Calculated properties

RbK2Tl3Br6 [C2/m, #12]
functional: r²SCAN+rVV10
EFG tensor eigenvalue V_zz for Rb: -0.81 ×10²¹ V/m²
rubidium electric field gradient (EFG) asymmetry parameter: 0.63
Rb NQCC (absolute value): 2.62 MHz
highest zero-field quadrupole resonance frequency of the Rb nuclei: 1.39 MHz
EFG tensor eigenvalue V_zz for K: -0.21 ×10²¹ V/m²
potassium electric field gradient (EFG) asymmetry parameter: 0.39

Ni2Pd [Pnma]
functional: r²SCAN
EFG tensor eigenvalue V_zz for Pd: -0.72 ×10²¹ V/m²
palladium electric field gradient (EFG) asymmetry parameter: 0.89
Pd NQCC (absolute value): 11.5 MHz
highest zero-field quadrupole resonance frequency of the Pd nuclei: 3.09 MHz

Ni2Cu3In [P6/mmm, #191]
functional: r²SCAN
EFG tensor eigenvalue V_zz for Ni: -0.16 ×10²¹ V/m²
nickel electric field gradient (EFG) asymmetry parameter: 0.00
Ni NQCC (absolute value): 0.632 MHz
highest zero-field quadrupole resonance frequency of the Ni nuclei: 0.316 MHz
EFG tensor eigenvalue V_zz for Cu: 5.08 ×10²¹ V/m²
copper electric field gradient (EFG) asymmetry parameter: 0.86

Sr2BiGaSe5 [Cmc2_1, #36]
functional: r²SCAN+rVV10
EFG tensor eigenvalue V_zz for Bi: -14.7 ×10²¹ V/m²
bismuth electric field gradient (EFG) asymmetry parameter: 0.23
Bi NQCC (absolute value): 150 MHz
highest zero-field quadrupole resonance frequency of the Bi nuclei: 24.8 MHz
EFG tensor eigenvalue V_zz for Ga: -3.80 ×10²¹ V/m²
gallium electric field gradient (EFG) asymmetry parameter: 0.26